Calculated properties

N3Nb2Ti (P4/mmm) (+1.12% shear strain between [110] and [001]) was studied in LDA, where its density of states within about 0.4 eV of the Fermi level equals 0.462 states/eV per atom.
zinc-blende ZnSe (F-43m) was studied in PBE, where its birefringence (extraordinary less ordinary index) equals 0.000.